When Zr2CdIn in P4/mmm is calculated with r2SCAN, the net magnetization is 0.00 μB/atom.

We ran r2SCAN on Ir2Hg2B in Cmcm and found that its net magnetization is 0.00 μB/atom.

When AgGaTeSe in I2_12_12_1 is calculated with r2SCAN, the net magnetization is 0.00 μB/atom.

When BaLaTe4 in C2/m is calculated with r2SCAN, the net magnetization is 0.00 μB/atom.